monoclinic zirconia, Ta replacing Zr next to Sr replacing Zr, charge 0, spin 1/2, about C1 symmetry, nucleus: Zr with 7 O at 2.04 to 2.31 Å, 3.91 Å from the atom with the most spin / r2SCAN on HSE06 geometries (remark: this charge is never the stable one; the isotropic part is numerically unsure by about 3 MHz; the isotropic part lacks core polarization; in a test radical the isotropic part was over 25% off the all-electron value) / isotropic component of the ⁹¹Zr hyperfine tensor: -5.99 MHz
Hf0.5Zr0.5O2 in the polar orthorhombic Pca2_1 phase, (101) film at +1% biaxial strain, one quasi-random Hf16Zr16O64 cell, uniform polarization reversal through the tetragonal structure / r²SCAN (remark: not checked against measurements) / polarization switching barrier: 54.9 meV per formula unit / switched charge density along c divided by two (Ps): 49.3 μC cm⁻²
reaction Hf(CH3O)(MeCp)2(NH2)* → Hf(CH3O)(MeCp)2(NH)* + H* on Hf/N-terminated HfN(100) / harmonic transition-state theory on rev-vdW-DF2 (remark: this method missed its lab check on barriers) / log10 kf(200 °C) in s⁻¹: 0.6 / log10 kf(300 °C) in s⁻¹: 2.7 / log10 kf(400 °C) in s⁻¹: 4.2 / log10 of the reverse rate constant in s⁻¹ at 300 °C, per site at unit coverages: 1.4
CH3C(C)NH2_ads on platinum (111) / rev-vdW-DF2 (remark: this method missed its lab check) / energy of formation from CH4(g), NH3(g) and H2(g): 1.90 eV
bond-breaking step that turns adsorbed CH2CH into adsorbed CH2C plus hydrogen adatom on Si/Ti-terminated Ti5Si3(0001) / harmonic transition-state theory on RPBE//rev-vdW-DF2 (remark: the program warned about an electronic state; an adsorbed atom has sunk below the surface) / log10 of the reverse rate constant in s⁻¹ at 300 °C, per site at unit coverages: 3.7
a Ga vacancy near the interface of Al2O3 on As-terminated In0.5Ga0.5As(001), 8.3 Å into the In0.5Ga0.5As from interface 1, the upper As-terminated (001) face of In0.5Ga0.5As against Al2O3, at a site bonded to 4 As / HSE (remark: one site in one model; a metastable level; not converged with the cell's size; this method missed its lab check) / ε(-2/-3) − E_VBM, In0.5Ga0.5As: 0.51 eV / Ec − E(-2/-3), In0.5Ga0.5As: 0.01 eV / (-2/-3) charge transition level above the VBM of amorphous Al2O3: 4.57 eV / EC − Et (-2/-3, a-Al2O3): 0.87 eV
ligand redistribution MoF5(g) + SiH2Cl2(g) → MoHF4(g) + SiHCl2F(g) / ωB97X-D3(BJ) / r_Mo–H (new bond in product 1): 1.65 Å / Mayer bond order of the new Mo-H bond in the first product: 0.97 / Hirshfeld charge of Mo in the first product: 0.96 e / length of the newly formed Si–F bond in the second product: 1.59 Å / Mayer bond order (MBO) of the newly formed Si–F bond in the second product: 1.15 / q(Si) (Hirshfeld, second product): 0.43 e
IGZO in P2/m, In vacancy next to Ga on the Zn site, with its cations ordered, on the In site with 6 O neighbours at a mean 2.19 Å, net spin 2 μB at charge 0 and 1 μB at charge -1 / HISS (remark: one charge is never the lowest (negative U); the same atoms are lower as another defect; such barriers missed their lab check, and real ones can be far lower) / non-radiative electron-capture barrier by Marcus theory, starting from charge state 0: 0.24 eV / ΔEb for hole capture, q = -1 (classical, from potential energy curves along the configuration coordinate): 0.00 eV / Marcus hole-capture barrier, q = -1: 0.00 eV
gas-phase dissociation ZnH(NMe2)⁺ → ZnH + NMe2⁺ (rearranged) / ωB97M-V//ωB97X-D3(BJ) (remark: not checked against measurements) / ΔE_diss(0 K): 1.16 eV
the reaction Al(C2H5)3* → Al(C2H5)2* + C2H5* on Al/Co-terminated CoAl(110) / rev-vdW-DF2 (remark: this method missed its lab check; no saddle, as the path falls straight to the products) / ΔE_max of the proposed path vs. adsorbed reactant: 0.00 eV
Bi at the Σ5 (310)/[001] symmetric tilt GB in body-centred cubic Mo, substituting on the most compressed Mo site, one solute atom per 0.78 nm² / r²SCAN (remark: this method missed its lab check) / energy of the segregated solute minus that of the solute on a substitutional site in bulk Mo: -0.03 eV
diffusion of Mg along the (10-12)[1-210] symmetric tilt GB in hcp Ru / GGA-PBEsol (remark: the same calculation in r2SCAN missed its lab check; may depend on the cell's width) / activation energy in the easiest direction minus the bulk value: -1.26 eV / activation energy of the triple product sδD_gb minus that of bulk diffusion (easiest direction): -1.88 eV
amorphous In-Ga oxide (In:Ga = 1:2), H atom (neighbours Ga at 1.57 Å (which has 3 O); nearest O at 2.39 and 2.50 Å) at interstitial H (charge -1; as H on metal; nearest metals Ga at 1.6 Å, Ga at 2.2 Å, Ga at 2.6 Å, In at 2.8 Å and Ga at 3.1 Å) / HSE06 on r2SCAN geometries (remark: such values missed their lab check, which had only other elements; a learned potential made the glass; usually not the lowest form at this charge) / NQCC C_Q for ²H: 0.075 MHz / quadrupolar asymmetry parameter ηQ: 0.22
complex of added chlorine and a trivalent carbon center (back-bonded to three Si) near the interface in SiO2-covered polar-face 4H-SiC, 0.9 Å into the 4H-SiC from interface 2, the C face, (000-1), of 4H-SiC against SiO2 / r²SCAN (remark: one site in one model; the site was built around H, so may be tight; a lower structure may be missing; not checked against measurements) / binding energy of Cl relative to a free Cl atom (positive if bound), charge state 0 before and after binding: 0.72 eV / Cl binding energy Eb (vs. free atom, positive = bound, EF at the 4H-SiC VBM): 0.72 eV / chlorine binding energy referenced to the isolated atom (Fermi energy at the center of the 4H-SiC bandgap, positive if favorable): 0.72 eV / Eb vs. free Cl atom (EF = Ec of 4H-SiC, > 0 if bound): -0.40 eV
theta-alumina, N replacing O next to N replacing O, charge +1, spin 1/2, on the O site with 3 Al at a mean 1.79 Å and the O site with 3 Al at a mean 1.79 Å, about C2h symmetry, nucleus: O with 3 Al at 1.73 to 1.91 Å, 3.22 Å from the atom with the most spin, mean of 4 alike / PBEsol on HSE06 geometries (remark: this charge is never the stable one) / ¹⁷O A_iso: -0.29 MHz / A_dip(¹⁷O) (A∥ = A_iso + 2A_dip): -0.88 MHz / ¹⁷O quadrupolar coupling constant CQ: 2.99 MHz / integrated spin magnetization in the atom's Voronoi volume: 0.004 electrons
HfO2 in Pca21, Ti on Hf's site next to a vacancy of O, charge -2, spin 1, on the O site with 4 Hf at a mean 2.18 Å, about C1 symmetry, nucleus: Hf with 6 O at 2.06 to 2.22 Å, 3.21 Å from the atom with the most spin / DD-PBE0 on HSE06 geometries (remark: the electron may be partly the host's own) / integrated spin magnetization in the atom's Voronoi volume: 0.028 electrons